Computed values

crystal, symmetry, case, theory, remark, result
Mo2NbTi, Fm-3m, -, PET-MAD-S 1.6 (machine-learned potential), -, lowest zone-center optical phonon frequency (negative if imaginary) 151.6 cm⁻¹
Co2CuRu, C2/m, +1.2% [010] uniaxial strain, PBEsol, not the ground state, maximum first-shell Ru–neighbour separation r_max 2.560 Å; mean lateral strain ε_lat -0.444 %
GeSi11, Cm, -2.4% biaxial strain parallel to (001), GFN1-xTB (tight binding), -, E_strain 12.03 meV per atom; direction-averaged in-plane stress σ_ip (positive for tension) -3.725 GPa
ordered In0.5Ga0.5Se, I222, +2.4% biaxial strain parallel to (001), r²SCAN, -, maximum first-shell Ga–neighbour separation r_max 3.464 Å; (001) out-of-plane strain -1.764 %